We ran r²SCAN on YMnAl (Imma, no. 74) and found that its shear modulus of elasticity is 51 GPa and its modulus of elasticity is 124 GPa.